We ran PBEsol on GeC in P3m1 (-1.5% (0001) biaxial strain) and found that its electron effective mass is 0.75 m_e.